{"formula": "Rh", "sg": "No. 225", "case": "cleavage along a (111) plane doped with Nb at Rh sites, 4.0 Nb per nm² or 1 per 4 primitive cells of the plane, neutral cell, cut between atomic planes 2.19 Å apart", "xc": "r2SCAN", "remark": "not checked against measurements; r2SCAN probably overstates the clean faces' magnetism", "change in the work of rigid separation from the pure host value, per niobium atom [eV]": 0.44, "σ_max of the rigid traction–separation curve [GPa]": 35.2, "change in peak cohesive stress (σ_max − σ_max,pure)/σ_max,pure [%]": 2.0}